Computed values

[MACE-MPA-0 (machine-learned potential)] PtNiAl2 (Pmn21), +1% biaxial strain in the (100) plane: energy relative to the unstrained cell = 1.274 meV/atom, mean in-plane stress, positive in tension = 1.403 GPa
[r2SCAN+D3(BJ)] MoSTe (R3m), -1.6% biaxial strain in the (0001) plane: energy relative to the unstrained cell = 7.636 meV/atom, mean in-plane stress, positive in tension = -3.553 GPa
[SevenNet-0 (machine-learned potential)] orthorhombic indium monosulfide (Pnnm), +4.5% shear strain between [100] and [001] (remark: doubtful: it relaxed to a cell whose proportions differ from the given one's by over 8%): energy relative to the unstrained cell = 1.636 meV/atom, shear stress = 0.444 GPa
[GFN1-xTB (tight binding)] zinc-blende gallium arsenide (F-43m), +1.5% shear strain between [110] and [001]: energy relative to the unstrained cell = 0.541 meV/atom, shear stress = 0.501 GPa
[MACE-MPA-0 (machine-learned potential)] Y2ScAlO6 (P-6m2), +0.5% biaxial strain in the (0001) plane: energy relative to the unstrained cell = 0.407 meV/atom, mean in-plane stress, positive in tension = 1.000 GPa
[rigid-ion Morse (force field)] BaSrZr2O6 (P4/mmm), -0.75% biaxial strain in the (001) plane: energy relative to the unstrained cell = 2.302 meV/atom, mean in-plane stress, positive in tension = -3.436 GPa
[rSCAN] LiGaGe (P63mc), -2% biaxial strain in the (0001) plane: energy relative to the unstrained cell = 7.989 meV/atom, mean in-plane stress, positive in tension = -3.873 GPa
[PET-OMAD-S (machine-learned potential)] ZrMoP2 (Imm2), +1.5% uniaxial strain along [001]: energy relative to the unstrained cell = 1.938 meV/atom, uniaxial stress, positive in tension = 2.562 GPa
[PET-OMAD-S (machine-learned potential)] vanadium pentoxide (Pmmn), +1% uniaxial strain along [100] (remark: doubtful: it relaxed to a cell whose proportions differ from the given one's by over 8%): energy relative to the unstrained cell = 0.574 meV/atom, uniaxial stress, positive in tension = 1.510 GPa
[MACE-MPA-0 (machine-learned potential)] In4PAs2Sb (Pm), -3% uniaxial strain along [010]: energy relative to the unstrained cell = 4.816 meV/atom, uniaxial stress, positive in tension = -1.695 GPa
[PET-MAD-S 1.6 (machine-learned potential)] ordered Hf0.75Zr0.25O2 (Pmm2), -1% uniaxial strain along [001]: energy relative to the unstrained cell = 1.047 meV/atom, uniaxial stress, positive in tension = -3.102 GPa
[rev-vdW-DF2] HfPtS4 (P2/m), -2.4% biaxial strain in the (100) plane: energy relative to the unstrained cell = 11.44 meV/atom, mean in-plane stress, positive in tension = -3.708 GPa